We ran r2SCAN with half a core hole on the O atom (of those within 4 Å) whose 1s level changes most at an O vacancy (charge 0) in amorphous InZnO_x (In/Zn = 1/3) (remark: such values missed their lab check; a learned potential made the glass; most sites may ionize in a larger cell; some sites aren't minima in HSE06; some sites include a lasting rearrangement of the glass) and found that its site-averaged O K-edge NEXAFS centroid for the 8 atoms with a first coordination shell of 1 In and 3 Zn (528–548 eV window, 1 eV broadening, calibrated to the experimental peak position of ZnO) is 538.52 eV, its center of gravity of the O K-edge absorption from 528 to 548 eV (mean of the 3 sites coordinated to 4 Zn, 1 eV broadening, energy scale calibrated to the measured ZnO peak) is 538.66 eV, its O K-edge XAS onset shift vs. the same atom without the defect (mean of 16 sites) is -0.42 eV, its change in onset energy of an atom's O K-edge absorption on introducing the defect, lowest of 16 sites is -1.02 eV, its maximum signed shift among 16 sites of the O K-edge NEXAFS onset from that of the same atom in the defect-free cell is -0.05 eV and its SD (1σ) of the shift in O K-edge XANES onset energy over 16 sites is 0.26 eV.

When Ge–Si bond scission in aqueous Ge(SiH3)(OH)2-SiH3, a molecular model of SiGe, by H2O with the aid of H3PO4 (direct reaction in 1 M etchant without forming an adduct, 3 extra explicit solvent waters) is calculated with r2SCAN-D4/SMD//B3LYP-D4 (remark: this method missed its lab check), the reactant-complex free energy at 25 °C, referenced to the free reactants is 0.0 kJ/mol, the G_rel(TS1) for Ge-O formation, Ge-Si scission and H transfer (T = 25 °C, separated reactants = 0) is 163.7 kJ/mol, the ΔG(INT) relative to isolated reactants (bond cleaved, new group on central atom, T = 25 °C) is 149.3 kJ/mol, the TS2 free energy referenced to the free reactants (H-transfer step, T = 25 °C) is 165.9 kJ/mol and the relative Gibbs energy of the post-reaction complex (25 °C, separated reactants as zero) is -3.1 kJ/mol.

When an O atom (bonded to 3 Ga; 3.16 Å from the defect) at an O vacancy holding one H (charge +1; as H on metal; the missing O was bonded to 3 Ga; nearest metals Ga at 1.7 Å, Ga at 1.9 Å, Ga at 2.5 Å, Ga at 3.1 Å and Ga at 3.5 Å) in amorphous Ga2O3 is calculated with r2SCAN (remark: not checked against measurements; a learned potential made the glass; without the cell's charged background, about 0.2 eV higher per unit of positive charge; with the core hole its sign may differ), the initial-state O 1s core-level shift (CLS) from the mean O binding energy in the defect-free film is 0.27 eV and the change in the atom's initial-state O 1s binding energy on introducing the defect is 0.14 eV.

We ran B2GP-PLYP-D3(BJ)//ωB97X-D3(BJ) on F⁺ fragment ion production via e⁻ + SiFBr2I → SiBr2I + F⁺ + 2e⁻ in the gas phase (remark: not checked against measurements) and found that its reaction threshold energy from thermochemistry at 0 K is 23.59 eV.

We ran DD-PBE0 on one Cl atom replacing one O atom in a-InGaZnO4 cooled at a rate of 270 K ps⁻¹ (on O site, pre-defect bond distances to Ga/In/In = 1.82/2.14/2.32 Å) (remark: a learned potential made the glass; not checked against measurements; one site in one model; includes a lasting rearrangement of the glass) and found that its (1+/1-) CTL below the CBM is -0.08 eV.

We ran r2SCAN on V_As in zinc-blende aluminium arsenide (F-43m) (defect charge of +3) (remark: a lower structure may have been missed; this charge state may not be the stable one) and found that its aluminum–vacancy separation for the 4 closest aluminum atoms is 3.05 Å.

When CoCp adsorbed on Si-terminated CoSi2(111) is calculated with rev-vdW-DF2 (remark: this method missed its lab check), the formation energy relative to Co(s), CH4(g) and H2(g) is 4.06 eV.

When the reaction N-GaEt2* + NH3 → N-GaEt(NH2)* + C2H6 (co-reactant's ligand exchange; following N-H* + GaEt3 → N-GaEt2* + C2H6; the grafted Ga is bonded to one N and one NH2 of the surface) on β-Si3N4(0001) with 6.0 NH2 and 6.0 NH per nm² (1.50 nm² cell) is calculated with transition-state theory on rev-vdW-DF2//r2SCAN+rVV10 (remark: r2SCAN+rVV10 missed its lab check on barriers), the log rate (base 10, s⁻¹ per free site) with the gas at 1 Torr as the initial state, at 100 °C is -10.2, the log rate (base 10, s⁻¹ per free site) with the gas at 1 Torr as the initial state, at 200 °C is -7.3, the log rate (base 10, s⁻¹ per free site) with the gas at 1 Torr as the initial state, at 300 °C is -5.3, the log rate (base 10, s⁻¹ per free site) with the gas at 1 Torr as the initial state, at 400 °C is -3.9, the log10 k_ads→TS (k in s⁻¹) at 100 °C is -5.3 and the log10 k_ads→TS (k in s⁻¹) at 200 °C is -1.3.